{"compound": "titanium(II) selenide (TiSe)", "space_group": "P-6m2", "system": "(20-21) facet", "method": "r²SCAN", "surface formation energy [J/m2]": 1.33}
{"compound": "AgCuSe2", "space_group": "C2/m", "method": "r²SCAN+rVV10", "bulk modulus B0 [GPa]": 48}